DFT results

Fe3S4 [Fd-3m] / DFT (PBE) / density: 4.615 g/cm³ / average nearest-neighbour interatomic distance: 2.190 Å / lattice parameter a: 9.478 Å / mean S-site bond distance (CN = 4): 2.275 Å; vs measured: density = 4.049 g/cm³ (greigite, directly measured, natural mineral), a = 9.876 Å